First-principles data

compound & symmetry & case & method & calculated band gap [eV] \\
\hline
SiGeO4 & P-421m & 2 + 2 superlattice & GGA-PBE & 2.67 \\
Zn4TeSeS2 & Pm & 2 + 2 superlattice & GGA-PBEsol & 0.92 \\